Computed values

decomposition of adsorbed Ru(CH2CHCH2)(CH2CHCH) to adsorbed Ru(CH2CHCH2) and adsorbed CH2CHCH on the Ru(0001) surface; harmonic transition-state theory on RPBE//rev-vdW-DF2; log10 of the forward rate coefficient in s⁻¹ at 200 °C: 11.7; log10 of the forward rate coefficient in s⁻¹ at 300 °C: 12.1; log10 of the forward rate coefficient in s⁻¹ at 400 °C: 12.4; base-10 logarithm of the per-site reverse rate constant in s⁻¹ at 300 °C and unit coverages: 8.9
reaction Si2* → 2 Si* on Si-terminated tetragonal WSi2(112); harmonic transition-state theory on RPBE//rev-vdW-DF2 (remark: the surface itself rearranges; the saddle has no imaginary mode on a rigid slab); log10 of the forward rate coefficient in s⁻¹ at 200 °C: 10.3; log10 of the forward rate coefficient in s⁻¹ at 300 °C: 10.8; log10 of the forward rate coefficient in s⁻¹ at 400 °C: 11.1
reaction Ir(MeCp)* + O* → Ir(cyclo[C(CH2)CHCHCHCH])* + OH* on Ir(211); harmonic transition-state theory on r2SCAN+rVV10//rev-vdW-DF2 (remark: the same calculation in rev-vdW-DF2 missed its lab check on barriers); log10(kf/s⁻¹) at 200 °C, per site at unit coverages: 0.6; log10(kf/s⁻¹) at 300 °C, per site at unit coverages: 2.6; log10(kf/s⁻¹) at 400 °C, per site at unit coverages: 4.1; base-10 logarithm of the per-site reverse rate constant in s⁻¹ at 300 °C and unit coverages: -3.3
cyclo[C(CCH)CHCH(O)CHCHCH]_ad + O_ad → cyclo[C(CC)CHCH(O)CHCHCH]_ad + OH_ad on the (111) surface of Mo; harmonic transition-state theory on optB88-vdW//rev-vdW-DF2 (remark: the same calculation in rev-vdW-DF2 missed its lab check on barriers); log10(kf/s⁻¹) at 200 °C, per site at unit coverages: 2.4; log10(kf/s⁻¹) at 300 °C, per site at unit coverages: 4.3; log10(kf/s⁻¹) at 400 °C, per site at unit coverages: 5.6; base-10 logarithm of the per-site reverse rate constant in s⁻¹ at 300 °C and unit coverages: 4.1
reaction Ni(Me-amd)* + H* → Ni* + HMe-amd* on Si-terminated NiSi2(111), HMe-amd: N,N'-dimethylacetamidine, Me-amd: N,N'-dimethylacetamidinate; harmonic transition-state theory on r2SCAN+rVV10//rev-vdW-DF2 (remark: the same calculation in rev-vdW-DF2 missed its lab check on barriers); log10(kf/s⁻¹) at 200 °C, per site at unit coverages: -5.3; log10(kf/s⁻¹) at 300 °C, per site at unit coverages: -2.1; log10(kf/s⁻¹) at 400 °C, per site at unit coverages: 0.2; base-10 logarithm of the per-site reverse rate constant in s⁻¹ at 300 °C and unit coverages: 5.7
Al(C2H5)3* → Al(C2H5)2* + C2H5* on the Al/Sc-terminated Al3Sc(111) surface with 16.4 preadsorbed Al atoms/nm², 1.16 nm² cell; harmonic transition-state theory on RPBE//rev-vdW-DF2 (remark: the surface itself rearranges; an adsorbed state may be short-lived; may be too fast, as any rise to the separated fragments isn't counted); log10 of the forward rate coefficient in s⁻¹ at 200 °C: 10.0; log10 of the forward rate coefficient in s⁻¹ at 300 °C: 10.5; log10 of the forward rate coefficient in s⁻¹ at 400 °C: 10.8
reaction Rh(acac)(cod)* + O* → Rh(cyclo[CCH2CH2CHCHCH2CH2CH])(acac)* + OH* on Rh(211), acac: acetylacetonate, cod: 1,5-cyclooctadiene; harmonic transition-state theory on rev-vdW-DF2 (remark: this method missed its lab check on barriers); log10(kf/s⁻¹) at 200 °C, per site at unit coverages: 3.4; log10(kf/s⁻¹) at 300 °C, per site at unit coverages: 5.2; log10(kf/s⁻¹) at 400 °C, per site at unit coverages: 6.4; base-10 logarithm of the per-site reverse rate constant in s⁻¹ at 300 °C and unit coverages: -6.3
fragmentation of adsorbed SiCl2N(CH3)2 into N(CH3)2 and SiCl2 adspecies on Si-terminated t-MoSi2(112); harmonic transition-state theory on r2SCAN+rVV10//rev-vdW-DF2 (remark: the same calculation in rev-vdW-DF2 missed its lab check on barriers); log10 of the forward rate coefficient in s⁻¹ at 200 °C: 8.2; log10 of the forward rate coefficient in s⁻¹ at 300 °C: 9.1; log10 of the forward rate coefficient in s⁻¹ at 400 °C: 9.7; base-10 logarithm of the per-site reverse rate constant in s⁻¹ at 300 °C and unit coverages: 9.2
step in which adsorbed AlH(CH3)2F and adsorbed TaF4 react to give adsorbed Ta(CH3)F4 and adsorbed AlH(CH3)F on Al-terminated Al3Ta(110); harmonic transition-state theory on optB88-vdW//rev-vdW-DF2 (remark: the same calculation in rev-vdW-DF2 missed its lab check on barriers); log10(kf/s⁻¹) at 200 °C, per site at unit coverages: -5.4; log10(kf/s⁻¹) at 300 °C, per site at unit coverages: -2.7; log10(kf/s⁻¹) at 400 °C, per site at unit coverages: -0.8; base-10 logarithm of the per-site reverse rate constant in s⁻¹ at 300 °C and unit coverages: -0.5
Ti(NH3)Br* → Ti(HBr)(NH2)* on N/Ti-terminated TiN(100); harmonic transition-state theory on RPBE//rev-vdW-DF2 (remark: a lower path, on which other bonds change too, may exist); log10 of the forward rate coefficient in s⁻¹ at 200 °C: -11.3; log10 of the forward rate coefficient in s⁻¹ at 300 °C: -7.1; log10 of the forward rate coefficient in s⁻¹ at 400 °C: -4.1; log10 of the reverse rate coefficient in s⁻¹ at 300 °C: 4.9
AlH(N(CH3)3)* → AlH* + N(CH3)3* on the Cu(111) surface; harmonic transition-state theory on RPBE//rev-vdW-DF2; log10 of the forward rate coefficient in s⁻¹ at 200 °C: 7.5; log10 of the forward rate coefficient in s⁻¹ at 300 °C: 8.6; log10 of the forward rate coefficient in s⁻¹ at 400 °C: 9.3; base-10 logarithm of the per-site reverse rate constant in s⁻¹ at 300 °C and unit coverages: 13.1
dissociation of adsorbed MoNCl into adsorbed MoN and Cl on Mo/N-terminated β-Mo2N(001); harmonic transition-state theory on RPBE//rev-vdW-DF2 (remark: the saddle has no imaginary mode on a rigid slab); log10 of the forward rate coefficient in s⁻¹ at 200 °C: 1.8; log10 of the forward rate coefficient in s⁻¹ at 300 °C: 3.7; log10 of the forward rate coefficient in s⁻¹ at 400 °C: 5.0; base-10 logarithm of the per-site reverse rate constant in s⁻¹ at 300 °C and unit coverages: 10.9
the reaction TaF2* + H* → TaF* + HF* on N-terminated ε-TaN(10-11); harmonic transition-state theory on optB88-vdW//rev-vdW-DF2 (remark: the same calculation in rev-vdW-DF2 missed its lab check on barriers; freeing the products takes more than this barrier; only an estimate, as no saddle converged; a reactant or product has no intact minimum); log10(kf/s⁻¹) at 200 °C, per site at unit coverages: -17.2; log10(kf/s⁻¹) at 300 °C, per site at unit coverages: -11.8; log10(kf/s⁻¹) at 400 °C, per site at unit coverages: -7.9
the reaction CHNH* → CH* + NH* on Al/Ir-terminated IrAl(110); harmonic transition-state theory on optB88-vdW//rev-vdW-DF2 (remark: the same calculation in rev-vdW-DF2 missed its lab check on barriers); log10 of the forward rate coefficient in s⁻¹ at 200 °C: 0.2; log10 of the forward rate coefficient in s⁻¹ at 300 °C: 2.4; log10 of the forward rate coefficient in s⁻¹ at 400 °C: 4.0; base-10 logarithm of the per-site reverse rate constant in s⁻¹ at 300 °C and unit coverages: 3.3
SiHF3* dissociation to SiHF2* + F* on the CoSi(100) surface exposing both Co and Si; harmonic transition-state theory on optB88-vdW//rev-vdW-DF2 (remark: the same calculation in rev-vdW-DF2 missed its lab check on barriers); log10 of the forward rate coefficient in s⁻¹ at 200 °C: 5.4; log10 of the forward rate coefficient in s⁻¹ at 300 °C: 6.6; log10 of the forward rate coefficient in s⁻¹ at 400 °C: 7.4; base-10 logarithm of the per-site reverse rate constant in s⁻¹ at 300 °C and unit coverages: 10.1; log₁₀ of the surface reaction probability per collision from the gas phase at 300 °C: -0.2
the reaction SiH3SiHSiH3* → SiH3SiH* + SiH3* on Si-terminated C54-TiSi2(111); harmonic transition-state theory on optB88-vdW//rev-vdW-DF2 (remark: the same calculation in rev-vdW-DF2 missed its lab check on barriers; the saddle has no imaginary mode on a rigid slab); log10 of the forward rate coefficient in s⁻¹ at 200 °C: 5.2; log10 of the forward rate coefficient in s⁻¹ at 300 °C: 6.1; log10 of the forward rate coefficient in s⁻¹ at 400 °C: 6.7; base-10 logarithm of the per-site reverse rate constant in s⁻¹ at 300 °C and unit coverages: 6.1